Computed values

BaNi2Al9 (space group P6/mmm) by r²SCAN → electrons per atom (filled shells, Ba 5p) 5.9, band centre from the Fermi level (filled shells, Ba 5p) -14.18 eV, electrons per atom (filled shells, Ni 3d) 8.9, band centre from the Fermi level (filled shells, Ni 3d) -3.41 eV, electrons per atom (filled shells, Al 3p) 2.3, band centre from the Fermi level (filled shells, Al 3p) -4.14 eV
YAu₂Ga intermetallic (space group R-3m) by r²SCAN → electrons per atom (filled shells, Y 4d) 2.1, band centre from the Fermi level (filled shells, Y 4d) -3.13 eV, electrons per atom (filled shells, Au 5d) 9.6, band centre from the Fermi level (filled shells, Au 5d) -5.08 eV, electrons per atom (filled shells, Ga 4s) 1.3, band centre from the Fermi level (filled shells, Ga 4s) -6.57 eV
calcium protactinium molybdenum oxide CaPaMo₂O₈ (space group I-4) by r²SCAN+U → electrons per atom (filled shells, Pa 6d) 1.5, band centre from the valence band top (filled shells, Pa 6d) -5.50 eV, electrons per atom (filled shells, Pa 5f) 1.4, band centre from the valence band top (filled shells, Pa 5f) -3.74 eV, electrons per atom (filled shells, Mo 4d) 3.6, band centre from the valence band top (filled shells, Mo 4d) -4.78 eV
Ca₂Fe(PO₄)₂·4H₂O (space group P-1) by r²SCAN+U → electrons per atom (filled shells, O 2p) 5.1, band centre from the valence band top (filled shells, O 2p) -4.48 eV
BaB₂Se₆ (space group Cmce) by r²SCAN → electrons per atom (filled shells, Ba 5p) 6.0, band centre from the valence band top (filled shells, Ba 5p) -13.11 eV, electrons per atom (filled shells, B 2p) 2.3, electrons per atom (filled shells, Se 4p) 4.3, band centre from the valence band top (filled shells, Se 4p) -2.77 eV
Y3GaSe6 (space group Cmc21) by r²SCAN+rVV10 → electrons per atom (filled shells, Y 4d) 1.7, electrons per atom (filled shells, Ga 4s) 1.0, band centre from the valence band top (filled shells, Ga 4s) -7.25 eV, electrons per atom (filled shells, Ga 4p) 1.7, electrons per atom (filled shells, Se 4p) 4.7, band centre from the valence band top (filled shells, Se 4p) -2.11 eV
Ti4Pd2Pt3 (space group C2/m) by r²SCAN → electrons per atom (filled shells, Ti 3d) 2.8, band centre from the Fermi level (filled shells, Ti 3d) -2.18 eV, electrons per atom (filled shells, Pd 4d) 9.2, band centre from the Fermi level (filled shells, Pd 4d) -3.75 eV, electrons per atom (filled shells, Pt 5d) 8.9, band centre from the Fermi level (filled shells, Pt 5d) -3.97 eV
lanthanum magnesium germanide LaMg₆Ge₂ (space group P4/mmm) by r²SCAN → electrons per atom (filled shells, La 5d) 2.4, band centre from the Fermi level (filled shells, La 5d) -2.17 eV, electrons per atom (filled shells, La 4f) 0.2, band centre from the Fermi level (filled shells, La 4f) -1.46 eV, electrons per atom (filled shells, Ge 4s) 1.6, band centre from the Fermi level (filled shells, Ge 4s) -8.62 eV
ScNiPdZn intermetallic (space group F-43m) by r²SCAN → electrons per atom (filled shells, Sc 3d) 2.0, band centre from the Fermi level (filled shells, Sc 3d) -2.57 eV, electrons per atom (filled shells, Ni 3d) 9.0, band centre from the Fermi level (filled shells, Ni 3d) -1.74 eV, electrons per atom (filled shells, Pd 4d) 9.4, band centre from the Fermi level (filled shells, Pd 4d) -3.72 eV
Zn2Ga12Al5 (space group C2/m) by r²SCAN → electrons per atom (filled shells, Al 3p) 1.9, band centre from the Fermi level (filled shells, Al 3p) -4.53 eV
Sc2MnPt3Si4 (space group P-4m2) by r²SCAN → electrons per atom (filled shells, Sc 3d) 1.8, band centre from the Fermi level (filled shells, Sc 3d) -2.21 eV, electrons per atom (filled shells, Mn 3d) 5.7, band centre from the Fermi level (filled shells, Mn 3d) -3.02 eV, electrons per atom (filled shells, Pt 5d) 8.9, band centre from the Fermi level (filled shells, Pt 5d) -4.76 eV
Sr₄Rh₂CuZn intermetallic (space group P-6m2) by r²SCAN+rVV10 → electrons per atom (filled shells, Rh 4d) 9.0, band centre from the Fermi level (filled shells, Rh 4d) -1.90 eV, electrons per atom (filled shells, Cu 3d) 9.8, band centre from the Fermi level (filled shells, Cu 3d) -2.96 eV, electrons per atom (filled shells, Zn 3d) 10, band centre from the Fermi level (filled shells, Zn 3d) -7.27 eV
TiGa₂Al intermetallic (space group I-4m2) by r²SCAN → electrons per atom (filled shells, Al 3p) 2.1, band centre from the Fermi level (filled shells, Al 3p) -3.92 eV
potassium thallium uranium sulfide K₃Tl₂US₆ (space group P-1) by r²SCAN+rVV10 → electrons per atom (filled shells, U 5f) 2.7, band centre from the valence band top (filled shells, U 5f) -1.38 eV, electrons per atom (filled shells, S 3p) 4.6, band centre from the valence band top (filled shells, S 3p) -2.06 eV
IrPdPt₆ intermetallic (space group P4/mmm) by r²SCAN → electrons per atom (filled shells, Ir 5d) 7.9, band centre from the Fermi level (filled shells, Ir 5d) -3.30 eV, electrons per atom (filled shells, Pd 4d) 9.2, band centre from the Fermi level (filled shells, Pd 4d) -2.86 eV, electrons per atom (filled shells, Pt 5d) 8.9, band centre from the Fermi level (filled shells, Pt 5d) -3.55 eV
defect chalcopyrite ZnAl₂Se₄ by r²SCAN → electrons per atom (filled shells, Zn 3d) 10, band centre from the valence band top (filled shells, Zn 3d) -6.12 eV, electrons per atom (filled shells, Al 3p) 1.7, electrons per atom (filled shells, Se 4p) 4.7, band centre from the valence band top (filled shells, Se 4p) -2.09 eV